At the vdW-DF2 level, H2S adsorbed on bare Re(0001) (coverage 0.95 per nm², intact) (remark: at best metastable, as a reacted form is lower in r2SCAN+rVV10) shows a shortest bond length between an S atom of the adsorbate and an Re atom of the surface of 2.57 angstrom.